First-principles data

compound & symmetry & case & method & result \\
\hline
ScPtAl4 & Cmcm & - & DFT (r2SCAN) & ΔH_f -0.71 eV per atom \\
AlMgBa2 & Cmcm, No. 63 & - & DFT (r2SCAN) & ω_p 2.36 eV; RMS Fermi velocity 3.49 ×10⁵ m/s; ρ_0λ product 33.3 ×10⁻¹⁶ Ω m²; lowest free-carrier plasma energy 1.42 eV; maximum plasma frequency 2.96 eV; ρλ along the most favorable axis 22.9 ×10⁻¹⁶ Ω m² \\
Ti2AlC MAX phase & P63/mmc & - & DFT (r2SCAN) & reflectivity (450 nm) 48 %; reflectivity (550 nm) 44 %; reflectivity (633 nm) 43 %; reflectivity (650 nm) 44 % \\
Np3SmK4O12 & P-1, No. 2 & recoil-free γ-ray resonance absorption by neptunium-237 & DFT (r2SCAN) & mean isomer shift δ with respect to NpAl2 -53 mm/s \\